DFT results

Formula	Case	Theory	Remark	Result
M-phase (P21/c) ZrO₂ (011) film with 8 layers of metal ions and vacuum on both sides	with 1 × (3 O → 2 N) substitution on each surface per 38 Å² cell	r2SCAN+rVV10	not checked against measurements; the k-mesh can miss a band edge	EA (average of both surfaces) 1.44 eV; theoretical band-gap energy (counting any surface states) 3.83 eV
unsupported (010) nanosheet comprising 8 cationic layers of orthorhombic Pca21-Hf₀.₅Zr₀.₅O₂	P ∥ c, alternating Hf/Zr planes, 2 H₂O(ads)/27 Å² on each face	one-shot HSE06 on r2SCAN+rVV10 orbitals and geometries	not checked against measurements; sensitive to the arrangement of H; the k-mesh can miss a band edge	EA (average of both surfaces) 2.17 eV
freestanding (100)-oriented cubic fluorite CeO₂ (Fm-3m) film 6 cation layers thick	with 1 × (3 O → 2 N) substitution on each surface per 29 Å² cell	r2SCAN+rVV10	not checked against measurements; the k-mesh can miss a band edge	χ (bulk CBM, two-surface average) 3.41 eV